Calculated properties

Formula; System; Method; Remark; Change in electrostatic potential from the vacuum below to the vacuum above [V]
vertical heterostructure of one SnSe2 monolayer on one polar α-In2Se3-type Al2Se3 monolayer; 1×1 SnSe2 on the tetrahedral side of a 1×1 polar layer strained to match, P toward SnSe2; optB86b-vdW; "not checked against measurements; rough, as the gap is nearly or fully closed"; 1.346